Simulation summary

Crystal  Space group  Case  Functional  Remark  m_e* [m_0]
calcite-type SrCO3  R-3c  +3% strain along [1-100], no Poisson relaxation  DFT (PBEsol)  -  0.67
Ge5Si11  Pm  (001) in-plane biaxial strain of -0.5%  PBE+rVV10L  -  0.27
RbKAl2F8  Cmmm  -  DFT (PBEsol)  -  0.51
Al2Zr2O7  C2/m  at 12 GPa  DFT (LDA)  -  1.38
GaBiO3  P6_3/mmc  -  RPBE  -  0.32
HfZrS4  P2/m  +1% biaxial strain in the (100) plane  DFT (PBEsol)  doubtful  0.59
VReS4  -  sheet  DFT (LDA)  -  0.53
ZrTiBa2O6  P4/mmm  -  DFT (r2SCAN)  -  0.67
Mg3CdSTe3  Pmm2  -  DFT (PBE)  -  0.17
LaBN2  P-1  (010) in-plane biaxial strain of -3%  DFT (PBEsol)  doubtful  1.14
ZnCd2MgTe4  P3m1  -  DFT (PBEsol)  -  0.10
Pb2HfSnO6  P4mm  -  DFT (PBE)  -  0.36